[rev-vdW-DF2] Co(cyclo[C(CHCH3)CHCHCHCH]) adsorbed on Al/Co-terminated CoAl(110) (remark: the program warned about an electronic state): shortest bond from adsorbate Co to surface Co = 2.28 Å, shortest Co–Al bond length between adsorbate and surface = 2.33 Å, shortest C–Al bond length between adsorbate and surface = 2.43 Å, shortest C–Co bond length between adsorbate and surface = 2.07 Å, longest Co-C bond length in the adsorbate = 2.09 Å, r_max(C–C), adsorbate-internal bonds = 1.51 Å
[rev-vdW-DF2] Co(CH3CH(CH2)NC(CH3)NCH(CH3)CH3)(iPr-amd) adsorbed on Co(0001), iPr-amd: N,N'-diisopropylacetamidinate: shortest bond from adsorbate Co to surface Co = 2.23 Å, shortest C–Co bond length between adsorbate and surface = 2.10 Å, shortest H–Co bond length between adsorbate and surface = 1.76 Å, shortest N–Co bond length between adsorbate and surface = 1.98 Å, intramolecular C–H bond length of the adsorbed species = 1.16 Å, r_max(C–C), adsorbate-internal bonds = 1.54 Å